First-principles data

| compound | symmetry | system | theory | result |
|---|---|---|---|---|
| orthorhombic MnFeGe | Cmcm, orthorhombic | - | hybrid DFT (HSE06) | DOS within ~0.4 eV of EF 0.398 states/eV per atom; spin polarization near the Fermi level -43.66 %; highest spin moment of any atom 3.705 μB |
| monoclinic FrVTe₂ | C2/c, monoclinic | (001)-oriented surface, d_slab = 11.3 Å | r2SCAN+D3(BJ) | magnetic moment 0.50 μB per atom |
| rhombohedral Ni3Se2 | R32 | - | rVV10 | DOS within ~0.2 eV of EF 0.427 states/eV per atom |
| cubic Cs₂RbGaF₆ | Fm3̄m, cubic | neutral V_Rb, 40-atom supercell, referenced to the pure elements | DFT (r2SCAN) | energy of formation 6.77 eV |
| tetragonal YRhBC | P4/nmm, tetragonal | O_C, 1/8 substitution | SevenNet-0 (machine-learned potential) | substitutional energy -3.86 eV |
| tetragonal HfPdCu | I4mm, tetragonal | (110)-oriented surface, d_slab = 11.9 Å | DFT (r2SCAN) | DOS within ~0.2 eV of EF 0.485 states/eV per atom |
| ZrSnSe4 | Pmn21 | - | r2SCAN+D3(BJ) | lattice constant a 3.793 Å; b lattice parameter 6.688 Å; lattice constant c 12.43 Å; density ρ 5.535 g/cm^3; average distance from each atom to its closest neighbor 2.688 Å; avg. interlayer spacing 6.217 Å |
| orthorhombic Sr₂OTe | Cmcm, orthorhombic | (010)-oriented surface, d_slab = 14.6 Å | HISS | computed band gap 1.63 eV |
| monoclinic Zr₄AlGe₇ | C2, monoclinic | - | DFT (r2SCAN) | lattice constant a 5.374 Å; b lattice parameter 5.374 Å; lattice constant c 15.32 Å |
| TiVMo2N4 | P3m1 | Mn substituting for V, 1 in 4 | DFT (r2SCAN) | lattice constant a 2.835 Å; lattice constant c 10.98 Å; mean dopant–neighbour distance over the 6 closest atoms 2.080 Å; relative change in mean atomic volume -0.279 % |
| alpha-Ti₃AlC₂ | - | Ni_Al, 1/8 substitution | DFT (r2SCAN) | DOS within ~0.4 eV of EF 0.365 states/eV per atom |
| PtSSe | C2/m | sheet, 3 layers | HSE06+D3 | VBM depth below vacuum 5.74 eV |